Calculated properties

formula  system  method  remark  core-level Zr 3d5/2 binding-energy shift (relative to Zr bonded to 3 N and 5 C in gaseous ZrCp(NMe2)3) [eV]  initial-state part of the Zr 3d5/2 shift (relative to Zr bonded to 3 N and 5 C in gaseous ZrCp(NMe2)3) [eV]  final-state (screening) part of the Zr 3d5/2 shift (relative to Zr bonded to 3 N and 5 C in gaseous ZrCp(NMe2)3) [eV]
hydroxylated monoclinic ZrO2(-111), with 4.5 bridging OH per nm²  Zr atom (bonded to 3 N and 2 C, and to 2 O of the surface) of intact adsorbed ZrCp(NMe2)3, coverage 0.75 per nm²  r2SCAN ΔSCF on r2SCAN+rVV10 geometries  not checked against measurements; partly dissociated, with a bond stretched by over 18%; a bond of the surface opens; less sure for a transition metal in a compound  0.23  1.31  -1.08